An Y-on-Cd substitution in ordered Cd0.5Zn0.5O in P3m1, #156 (1 in 9) was studied in DFT (PBEsol), where its lattice constant a equals 3.394 Å, its lattice constant c equals 5.632 Å, its ⟨d⟩ from the doped site to its 4 NNs equals 2.126 Å and its change in cell volume per atom equals 0.810 %.
Ga substituting for Si in GeSiO4 in C2 (1 in 6) was studied in PBE+D3, where its M_tot per cell equals 0.994 μ_B and its highest spin magnetic moment among all atomic sites equals 0.164 μ_B.
Li4As3PSe8 in Cm was studied in revPBE (remark: doubtful: it includes the strain energy of another functional's geometry), where its E_f equals -0.5 eV/atom.
Within PET-OMAD-S (machine-learned potential), In2AlGaSb4 in Pm, #6 is found to have a Hill-averaged shear modulus G_H of 21.13 GPa, a Young's modulus E in the Hill approximation of 54.87 GPa, a max. Γ phonon freq. (computed cell) of 296.1 1/cm, an energy of mixing ΔE_mix (reference states: InGaSb2 and InAlSb2, both in space group Pmn21) of 0.906 meV/atom, a Poisson's ratio (Voigt–Reuss–Hill average) of 0.298 and an empirical Vickers hardness estimate of 3.190 GPa.
The (11-20) surface of Zn2AsBr in R3m, #160 (8.1 Å film) was studied in r2SCAN+rVV10, where its electron affinity equals 3.9 eV.
The (010) surface of MnFeCo2 in Imm2 (4.0 Å film) was studied in DFT (PBE), where its net spin moment equals 2.5 μB per atom.
The (0001) surface of Li3Ag in P6_3/mmc, #194 (7.0 Å film) was studied in PET-OMAD-S (machine-learned potential), where its γ_surf equals 0.6 J/m².
The (100) surface of Ti2PtPdSi2 in Pmn21 (5.7 Å film) was studied in optB86b-vdW (remark: doubtful: it includes the strain energy of another functional's geometry), where its γ_surf equals 2.5 J/m².
Within DFT (PBE), a neutral O monovacancy (site 5 of 6) in Pb3ZrTi2O9 in Pmm2, #25 (30-atom cell) is found to have an average outward displacement of the defect's nearest neighbors of 0.006 Å and a largest atomic shift in the host crystal of 0.146 Å.
The (0 0 1) surface of RuNi2Cu2 in C2/m, #12 (8.1 Å film) was studied in DFT (PBEsol), where its average nearest-neighbor distance ⟨d_NN⟩ equals 2.444 Å, its slab thickness between the outermost nuclei equals 7.148 Å and its minimum interatomic distance equals 2.424 Å.
Within PET-MAD-S 1.6 (machine-learned potential), CsK3Ag2SbBi in Pm is found to have a V/N of 37 Å3/atom.
The (1 1 0) surface of zinc-blende ZnO (11.3 Å film) was studied in MACE-MPA-0 (machine-learned potential), where its γ_surf equals 0.9 J/m².
A freestanding sheet of GeSb2Se4 in R3m, #160 (1 layer) was studied in DFT-LDA (remark: doubtful), where its ionization potential equals 5.0 eV.
K2B2ZrO6 in R-3m, #166 was studied in DFT (r2SCAN), where its m_e* equals 1.11 m_0.
Within DFT (r2SCAN), a neutral Cr-on-Te antisite (site 2 of 4) in a sheet of VCr2SeSTe4 (27-atom cell, from the pure elements) (remark: not the ground state; doubtful: it includes the strain energy of another functional's geometry) is found to have a formation enthalpy of 0.8 eV.
chalcopyrite CuGaS2 in I-42d, #122 was studied in MACE-MPA-0 (machine-learned potential), where its E_f equals -0.6 eV/atom.